When NaScF4 [I4_1/amd] is calculated with r²SCAN, the calculated smallest direct gap is 6.15 eV.
When Eu(OH)2·H2O [Pmc2_1] is calculated with r²SCAN, the calculated electronic band gap is 0.00 eV.
When Rb2MnPdCl6 [P4/mmm] is calculated with r²SCAN+U+rVV10, the formation energy from the elements is -1.62 eV/atom.
When LiClO3 [P1] is calculated with r²SCAN, the calculated electronic band gap is 3.74 eV.
We ran r²SCAN+D4 on LiPO3 [Pbcm] and found that its net magnetization is 0.00 Bohr magnetons per atom.
We ran r²SCAN+U on Li2Co3NbO8 [P6_3mc] and found that its volume per atom is 9.3 Å³/atom.
When EuB2O3F2 [P2_1] is calculated with r²SCAN, the mass density is 4.60 g/cm³, the decomposition energy (negative if stable) is 114 meV per atom and the cohesive energy is 6.16 eV/atom.
When Li2SiO3 [C2221] is calculated with HSE, the calculated electronic band gap is 7.32 eV.
We ran optB86b-vdW on LaCl2F [P6_3/mmc] and found that its mass density is 3.99 g/cm³ and its decomposition energy (negative if stable) is 34 meV per atom.
When Hf3Ni2Be7 [R-3m] is calculated with r²SCAN, the bulk modulus is 136 GPa.
We ran r²SCAN on ZrNi2Zn [Fm-3m] and found that its calculated electronic band gap is 0.00 eV.
We ran r²SCAN on alpha-quartz-type BeF2 and found that its formation energy from the elements is -3.50 eV/atom. As measured, it has a formation enthalpy of -1026.8 kJ/mol, or -3.5474 eV/atom (quartz type, 298 K).
When NaSnBi [P6_3mc] is calculated with HSE, the formation energy from the elements is -0.20 eV/atom.
We ran Boltzmann equation in PET-MAD, on a structure that the potential relaxed and DFT didn't on tetragonal BiOCl [P4/nmm] (temperature: 300) and found that its κC/(κP + κC) at 300 K (phonon BTE, ML potential) is 6 %, its 4ph share of the total scattering rate of heat-carrying phonons at 300 K (phonon BTE with an ML potential) is 13 % and its phonon mean-free-path at a normalised accumulated thermal conductivity of 0.5 at 300 K (Peierls–Boltzmann equation, ML interatomic potential) is 10.9 nm.
When ScZn3P3 [R3m] is calculated with HSE, the calculated smallest direct gap is 1.32 eV.
When NaHS [P2_1/m] is calculated with r²SCAN, the calculated electronic band gap is 3.96 eV.
We ran GGA-PBE on KSrUTe3 [C2/m] and found that its mass density is 5.58 g/cm³, its decomposition energy (negative if stable) is 24 meV per atom, its cohesive energy is 3.79 eV/atom and its total density of states (TDOS) at EF is 0.48 per eV per atom.
We ran r²SCAN on NbSiO4 [I41/amd] and found that its mass density is 4.80 g/cm³, its decomposition energy (negative if stable) is 100 meV per atom and its cohesive energy is 6.55 eV/atom.
When CaV3Sb4 [Fmmm] is calculated with r²SCAN+rVV10, the mass density is 6.65 g/cm³, the decomposition energy (negative if stable) is 44 meV per atom, the cohesive energy is 3.96 eV/atom and the total density of states (TDOS) at EF is 0.46 per eV per atom.
We ran GGA-PBE on BeZrF6 [Fm-3m] and found that its formation energy from the elements is -3.43 eV/atom.
When Li2VSiO5 [P4/nmm] (metal: Li) is calculated with r²SCAN+U, the reductive stability limit versus lithium metal is 2.25 V, the Q_red (first step, Li uptake) is 93 mAh/g, the upper limit of the electrochemical stability window vs. Li is 2.90 V and the gravimetric capacity from lithium released in the initial oxidation step is 103 mAh/g.
We ran r²SCAN+U on CrV2O4 [P4122] and found that its maximum local magnetic moment is 2.43 Bohr magnetons, its magnetization is 0.00 T and its energy advantage of parallel spin alignment over the best alternative arrangement is -70 meV per magnetic atom.
When Cs2Rb7Br9 [Amm2] is calculated with r²SCAN+rVV10, the formation energy from the elements is -1.93 eV/atom.
When TlAl2F7 [Cmcm] is calculated with r²SCAN+rVV10, the net magnetization is 0.00 Bohr magnetons per atom.
We ran r²SCAN+rVV10 on CaFeO2Br [P4/nmm] and found that its formation energy from the elements is -2.06 eV/atom.
We ran HSE on Lu2In2Hf3O12 [P-1] and found that its calculated smallest direct gap is 4.96 eV.
We ran r²SCAN on LaIrSn [P-62m] and found that its energy of decomposition with release of solid lanthanum is 1.9 eV per La atom.
We ran DD-r²SCANH with spin-orbit coupling on La2NCl3 [P4_2/mcm] and found that its excess of the smallest direct bandgap over the fundamental bandgap at the DD-r2SCANH level is 0.16 eV.
We ran HSEsol on Mg2SnSe4 [I-4] and found that its volume per atom is 27.2 Å³/atom.
We ran r²SCAN+U on Sr2CrWO6 double perovskite [I4/m] and found that its mass density is 6.61 g/cm³.
We ran r²SCAN on Gd2ThSi6 [P6/mmm] and found that its maximum local magnetic moment is 7.11 Bohr magnetons, its magnetization is 0.00 T, its spin polarization ratio at the Fermi energy (absolute value) is 0.0 % and its energy advantage of parallel spin alignment over the best alternative arrangement is -33 meV per magnetic atom.
We ran HSE on Pb4Cu3TcO12 [R3] and found that its electronic band gap at the HSE06 level is 0.59 eV.